{"compound": "NaZnBi", "space_group": "P4/nmm", "method": "DFT-LDA", "density of states within about 0.2 eV of the Fermi level [states/eV per atom]": 0.127}
{"compound": "Ca₃AlNSb₂", "space_group": "Immm", "method": "revTPSS", "density of states within about 0.2 eV of the Fermi level [states/eV per atom]": 0.127}
{"compound": "Sn₃S", "space_group": "Pmm2", "method": "LDA+SOC", "remark": "doubtful: the k-mesh, or the interpolation on it, may be too coarse", "density of states within about 0.2 eV of the Fermi level [states/eV per atom]": 0.407, "mean Fermi velocity [10⁵ m/s]": 6.932}
{"compound": "NbO2", "space_group": "Fm-3m", "method": "DFT-LDA", "density of states within about 0.2 eV of the Fermi level [states/eV per atom]": 1.174, "mean Fermi velocity [10⁵ m/s]": 1.889}
{"compound": "FeRu4In5", "space_group": "P4/mmm", "system": "at 10 GPa", "method": "MS-PBEl", "density of states within about 0.2 eV of the Fermi level [states/eV per atom]": 0.726, "spin polarisation near the Fermi level [%]": -15.02, "largest spin moment on one atom [μB]": 2.361}
{"compound": "Ge2C3", "space_group": "Imma", "method": "MS-PBEl", "density of states within about 0.2 eV of the Fermi level [states/eV per atom]": 0.267}
{"compound": "Mo₂Co₃Si₄", "space_group": "Imm2", "system": "(001) in-plane biaxial strain of +1.2%", "method": "mBEEF", "density of states within about 0.2 eV of the Fermi level [states/eV per atom]": 0.724}
{"compound": "V₂Si", "space_group": "I4/mmm", "method": "WC", "density of states within about 0.2 eV of the Fermi level [states/eV per atom]": 0.598, "mean Fermi velocity [10⁵ m/s]": 3.285}
{"compound": "CaAg₆Sn₂", "space_group": "P4/mmm", "method": "DFT (PBEsol)", "density of states within about 0.2 eV of the Fermi level [states/eV per atom]": 0.245}
{"compound": "PdAgZnAl", "space_group": "F-43m", "system": "on the lattice of PdAgZnIn", "method": "r2SCAN meta-GGA", "density of states within about 0.2 eV of the Fermi level [states/eV per atom]": 0.283, "mean Fermi velocity [10⁵ m/s]": 12.33, "shear modulus (Hill average) [GPa]": 22.87, "Young's modulus (Hill average) [GPa]": 62.18, "elastic constant C11 [GPa]": 85.07, "elastic constant C12 [GPa]": 68.21}
{"compound": "Au₅Al₃", "space_group": "Cmmm", "method": "SG4", "density of states within about 0.2 eV of the Fermi level [states/eV per atom]": 0.243}
{"compound": "Cu₃BiS₄", "space_group": "P4̄3m", "method": "r2SCAN meta-GGA", "density of states within about 0.2 eV of the Fermi level [states/eV per atom]": 0.590}
{"compound": "TaAu₅", "space_group": "P4/mmm", "system": "-1.5% uniaxial strain parallel to [100]", "method": "DFT-LDA", "density of states within about 0.2 eV of the Fermi level [states/eV per atom]": 0.473, "energy relative to the unstrained cell [meV/atom]": 1.791, "uniaxial stress, positive in tension [GPa]": -2.365}
{"compound": "HfPd", "space_group": "P4/nmm", "system": "biaxially strained by +3% in the (110) plane, cell otherwise fixed", "method": "r2SCAN meta-GGA", "density of states within about 0.2 eV of the Fermi level [states/eV per atom]": 0.872, "mean Fermi velocity [10⁵ m/s]": 2.352, "energy relative to the unstrained cell [meV/atom]": 32.75, "mean in-plane stress, positive in tension [GPa]": 8.689}
{"compound": "Mg₅Zr₄", "space_group": "I4/mmm", "system": "(110) in-plane biaxial strain of +2%", "method": "r2SCAN meta-GGA", "density of states within about 0.2 eV of the Fermi level [states/eV per atom]": 0.623, "energy relative to the unstrained cell [meV/atom]": 4.727, "mean in-plane stress, positive in tension [GPa]": 1.604}
{"compound": "W2HfVN4", "space_group": "R3m", "method": "r2SCAN meta-GGA", "density of states within about 0.2 eV of the Fermi level [states/eV per atom]": 0.251, "spin polarisation near the Fermi level [%]": -19.69, "largest spin moment on one atom [μB]": 1.346}
{"compound": "W₂TiTe₆", "space_group": "P6̄m2", "method": "DFT-LDA", "density of states within about 0.2 eV of the Fermi level [states/eV per atom]": 0.266}
{"compound": "Fe₃Ir", "space_group": "P6₃/mmc", "system": "biaxially strained by +3% in the (0001) plane, cell otherwise fixed", "method": "DFT (PBEsol)", "density of states within about 0.2 eV of the Fermi level [states/eV per atom]": 1.324, "energy relative to the unstrained cell [meV/atom]": 45.06, "mean in-plane stress, positive in tension [GPa]": 20.50}
{"compound": "Mn5Co", "space_group": "Pmmm", "method": "TASK", "density of states within about 0.2 eV of the Fermi level [states/eV per atom]": 0.910}
{"compound": "Pt4NiAl2Ru3", "space_group": "Amm2", "system": "on the lattice of Pt4NiAl2Co3", "method": "DFT (PBEsol)", "density of states within about 0.2 eV of the Fermi level [states/eV per atom]": 0.981}
{"compound": "CrB₂", "space_group": "R3̄m", "system": "(101̄0) in-plane biaxial strain of -1.2%", "method": "LAK", "density of states within about 0.2 eV of the Fermi level [states/eV per atom]": 0.340}
{"compound": "Nb₄Mo₃Ni₂", "space_group": "P3̄m1", "system": "-2.25% strain along [11̄00], no Poisson relaxation", "method": "r2SCAN+SOC", "density of states within about 0.2 eV of the Fermi level [states/eV per atom]": 1.004}
{"compound": "C40 VSi2", "space_group": "P6222", "system": "+1% biaxial strain in the (11-20) plane", "method": "optB88-vdW", "density of states within about 0.2 eV of the Fermi level [states/eV per atom]": 0.587}
{"compound": "AgPtAu₆", "space_group": "I4/mmm", "method": "r2SCAN meta-GGA", "density of states within about 0.2 eV of the Fermi level [states/eV per atom]": 0.304, "shear modulus (Hill average) [GPa]": 25.76, "Young's modulus (Hill average) [GPa]": 73.30, "elastic constant C11 [GPa]": 182.1, "elastic constant C12 [GPa]": 139.1, "elastic constant C13 [GPa]": 151.9}
{"compound": "ZrNbCN", "space_group": "Pmma", "method": "HSE06 hybrid DFT", "density of states within about 0.2 eV of the Fermi level [states/eV per atom]": 0.160}
{"compound": "YTiPt2", "space_group": "P4/mmm", "system": "on the lattice of YHfPt2", "method": "r2SCAN meta-GGA", "density of states within about 0.2 eV of the Fermi level [states/eV per atom]": 0.694, "mean Fermi velocity [10⁵ m/s]": 4.151, "shear modulus (Hill average) [GPa]": 27.76, "Young's modulus (Hill average) [GPa]": 76.50, "elastic constant C11 [GPa]": 134.4, "elastic constant C12 [GPa]": 79.45}
{"compound": "TaCo₂Ni", "space_group": "I4̄m2", "method": "SOGGA", "density of states within about 0.2 eV of the Fermi level [states/eV per atom]": 0.854, "mean Fermi velocity [10⁵ m/s]": 2.274, "spin polarisation near the Fermi level [%]": -49.97, "largest spin moment on one atom [μB]": 0.961}
{"compound": "MoCo₄Al₅", "space_group": "P4/mmm", "system": "biaxially strained by +2.4% in the (001) plane, cell otherwise fixed", "method": "optPBE-vdW", "density of states within about 0.2 eV of the Fermi level [states/eV per atom]": 0.745, "energy relative to the unstrained cell [meV/atom]": 16.23, "mean in-plane stress, positive in tension [GPa]": 8.412}
{"compound": "NiVGe", "space_group": "I4/mmm", "system": "using the TiVGe cell parameters", "method": "r2SCAN meta-GGA", "density of states within about 0.2 eV of the Fermi level [states/eV per atom]": 0.986}
{"compound": "BaSrPt₂Ge₆", "space_group": "Amm2", "method": "DFT (PBEsol)", "remark": "doubtful", "density of states within about 0.2 eV of the Fermi level [states/eV per atom]": 0.319}
{"compound": "Fe₇Ni₂", "space_group": "P3̄m1", "system": "biaxially strained by +3.6% in the (0001) plane, cell otherwise fixed", "method": "r2SCAN meta-GGA", "density of states within about 0.2 eV of the Fermi level [states/eV per atom]": 0.581, "spin polarisation near the Fermi level [%]": -52.71, "largest spin moment on one atom [μB]": 3.103, "orbital moment of the most magnetic element [μB]": 0.051, "energy relative to the unstrained cell [meV/atom]": 38.01, "mean in-plane stress, positive in tension [GPa]": 13.33}
{"compound": "LaNiAl", "space_group": "C2/m", "system": "shear strain of +1.12% between the [010] and [100] directions", "method": "SOGGA", "density of states within about 0.2 eV of the Fermi level [states/eV per atom]": 0.519}